AlScAg2Te4 (I-4) by r2SCAN+rVV10 -> elastic constant (C16) -0.1 GPa
YPTeSe3 (P-1) by r2SCAN+rVV10 -> elastic constant (C24) -1.5 GPa, elastic constant (C25) 0.3 GPa, elastic constant (C26) -7.4 GPa, elastic constant (C34) 1.2 GPa, elastic constant (C35) 1.8 GPa, elastic constant (C36) 0.8 GPa
Mn6V5Si (Cmmm) by r2SCAN -> elastic constant (C11) 228 GPa, elastic constant (C12) 20.8 GPa, elastic constant (C13) 61.2 GPa, elastic constant (C22) 228 GPa, elastic constant (C23) 65.7 GPa, elastic constant (C33) 175 GPa
α-scandium by r2SCAN -> elastic constant (C11) 109 GPa, elastic constant (C12) 43.4 GPa, elastic constant (C13) 21.4 GPa, elastic constant (C33) 124 GPa, elastic constant (C44) 35.3 GPa [experiment: C11 = 99.3 GPa (hcp, single crystal, 298 K), C12 = 45.7 GPa (α, close-packed hexagonal, single crystal, 300 K), C13 = 29.4 GPa (single crystal), C33 = 107 GPa (hexagonal, single crystal, 298 K), C44 = 27.2 GPa (α, close-packed hexagonal, single crystal, 300 K)]
AuNi2Se4 (P-1) by r2SCAN -> elastic constant (C44) 6.8 GPa, elastic constant (C55) 13.4 GPa, elastic constant (C66) 17.1 GPa, elastic constant (C14) 9.1 GPa, elastic constant (C15) -2.7 GPa, elastic constant (C16) 5.0 GPa
Ru3LuO9 (P2_1/m) by r2SCAN -> elastic constant (C11) 274 GPa, elastic constant (C12) 63.9 GPa, elastic constant (C13) 142 GPa, elastic constant (C22) 396 GPa, elastic constant (C23) 46.9 GPa, elastic constant (C33) 291 GPa
Sc2AsSe (R-3m) by r2SCAN -> elastic constant (C11) 164 GPa, elastic constant (C12) 45.3 GPa, elastic constant (C13) 56.9 GPa, elastic constant (C33) 145 GPa, elastic constant (C44) 70.9 GPa, elastic constant (C14) 18.0 GPa
Al2SrBa2Ge2 (Immm) by r2SCAN -> elastic constant (C44) 18.9 GPa, elastic constant (C55) 15.6 GPa, elastic constant (C66) 32.5 GPa
ZrScAgSe4 (Imma) by r2SCAN+rVV10 -> elastic constant (C11) 104 GPa, elastic constant (C12) 45.1 GPa, elastic constant (C13) 58.8 GPa, elastic constant (C22) 92.7 GPa, elastic constant (C23) 61.2 GPa, elastic constant (C33) 82.4 GPa
GaZn2Ir4Hf (P4/mmm) by r2SCAN -> elastic constant (C11) 379 GPa, elastic constant (C12) 133 GPa, elastic constant (C13) 193 GPa, elastic constant (C33) 333 GPa, elastic constant (C44) 122 GPa, elastic constant (C66) 93.6 GPa
Al3Mg9La (C2/m) by r2SCAN -> elastic constant (C11) 94.3 GPa, elastic constant (C12) 25.4 GPa, elastic constant (C13) 25.5 GPa, elastic constant (C22) 93.4 GPa, elastic constant (C23) 30.1 GPa, elastic constant (C33) 92.8 GPa
Hf4ON (P2_1/c) by r2SCAN -> elastic constant (C46) -0.3 GPa